At the r2SCAN level, an In atom (neighbours O at 2.03, 2.10, 2.12, 2.17 and 2.24 Å; nearest metal Ga at 2.96 Å; 4.79 Å from the defect) at an O vacancy (charge +1; the missing O was bonded to 1 In, 1 Ga and 2 Zn; nearest metals Ga at 1.8 Å, Zn at 2.1 Å, Zn at 2.1 Å, In at 2.7 Å and In at 3.2 Å) in amorphous InGaZnO4 (remark: not checked against measurements; a learned potential made the glass; this method's Ga and In couplings were 30 to 70% too small in two measured radicals; the isotropic part lacks core polarization; this form is never the stable one in HSE06) shows a ¹¹⁵In Fermi contact hyperfine coupling of 57.3 MHz, a smallest-magnitude principal value of the ¹¹⁵In hyperfine tensor of 55.7 MHz, a principal value of A(¹¹⁵In) with the second-largest magnitude of 55.8 MHz and an A_max(¹¹⁵In) (hyperfine principal value of largest magnitude) of 60.3 MHz.